Computed values

## V$_{5}$Pd$_{4}$Pt (space group P4/mmm, No. 123)
r2SCAN results
formation energy: -0.3 eV/atom

## LaY$_{2}$N$_{3}$ (space group C2/m, No. 12)
r2SCAN results
formation energy: -1.8 eV/atom

## CsLiPr$_{2}$S$_{4}$ (space group Cmcm, No. 63)
r2SCAN+rVV10 results
formation energy: -2.1 eV/atom

## Ra$_{4}$NpN$_{5}$ (space group I4, No. 79)
r2SCAN results
formation energy: -0.7 eV/atom

## CaNi$_{4}$GeP$_{2}$ (space group P4/mmm, No. 123)
r2SCAN results
formation energy: -0.6 eV/atom

## Zn2In2Se5 (space group R3m)
r2SCAN+rVV10 results
formation energy: -0.7 eV/atom

## TlNpVO6 (space group C2)
r2SCAN+U results
formation energy: -2.4 eV/atom

## TaNiVS4 (space group Imma)
r2SCAN results
formation energy: -1.0 eV/atom

## BaTm$_{2}$CoO$_{5}$ (space group Pnma, No. 62)
r2SCAN+U results
formation energy: -3.2 eV/atom

## CsKReF$_{6}$ (space group P$\bar{3}$1c, No. 163)
r2SCAN results
formation energy: -2.7 eV/atom

## Ac$_{2}$AgAu$_{3}$ (space group Pmm2, No. 25)
r2SCAN results
formation energy: -0.8 eV/atom

## RhIrPt$_{6}$ (space group C2/m, No. 12)
r2SCAN results
formation energy: 0.0 eV/atom